{"formula": "wurtzite GaN", "sg": "P63mc", "case": "Al on Ga's site next to Mn on Ga's site, charge 0, spin 2, about Cs symmetry, nucleus: Ga with 4 N at 1.94 to 1.97 Å, 3.15 Å from the atom with the most spin, mean of 2 alike", "xc": "DD-PBE0 on HSE06 geometries", "remark": "the isotropic part lacks core polarization", "gallium-69 contact hyperfine constant [MHz]": 11.9, "⁶⁹Ga anisotropic hyperfine parameter b (A∥ = a + 2b) [MHz]": 0.75}
{"formula": "zinc-blende GaAs", "sg": "F-43m", "case": "N on As's site next to interstitial H, charge 0, spin 1/2, about C3v symmetry, nucleus: Ga with 1 H at 2.19 Å and 3 As at 2.43 Å, with the most spin", "xc": "r²SCAN on HSE06 geometries", "remark": "the isotropic part lacks core polarization; in a test radical the isotropic part was over 25% off the all-electron value", "gallium-69 contact hyperfine constant [MHz]": 1162, "⁶⁹Ga anisotropic hyperfine parameter b (A∥ = a + 2b) [MHz]": 100}
{"formula": "beta-Ga2O3", "case": "defect pair of a vacant gallium site and tin replacing gallium, charge -1, spin 1/2, on the Ga site with 4 O at a mean 1.84 Å and the Ga site with 4 O at a mean 1.84 Å, about Cs symmetry, nucleus: Ga with 4 O at 1.83 to 1.86 Å, 4.28 Å from the atom with the most spin", "xc": "HSE06 hybrid DFT", "remark": "this charge is never the stable one; the isotropic part lacks core polarization", "gallium-69 contact hyperfine constant [MHz]": -4.43, "⁶⁹Ga anisotropic hyperfine parameter b (A∥ = a + 2b) [MHz]": 0.29}
{"formula": "zincblende GaP", "case": "niobium replacing gallium, charge +1, spin 1/2, about D2d symmetry, nucleus: Ga with 4 P at 2.35 to 2.38 Å, 3.91 Å from the atom with the most spin, mean of 8 alike", "xc": "HSE06 hybrid DFT", "remark": "the isotropic part lacks core polarization", "gallium-69 contact hyperfine constant [MHz]": 82.9, "⁶⁹Ga anisotropic hyperfine parameter b (A∥ = a + 2b) [MHz]": 4.37}